Simulation summary

Q: What does ωB97M-V/SMD//B3LYP-D4 with 12 explicit outer waters give for [Al(C6H4O2)(OH)(H2O)3]⁰(aq) (octahedral, singlet, ligand bound by 2 phenolic O; ligand, in any protonation state: catecholate)?
A: The total outer-water charge (IAO) is 0.01 e.

Q: What does RPBE at r²SCAN's lattice give for the (F_O + C_Al) complex in alpha-Al2O3 (charge 0, C1 symmetry)?
A: The average distance between the defect C atom and 3 neighboring O atoms is 1.507 Å and the average distance between the defect F atom and 2 neighboring Al atoms is 1.865 Å.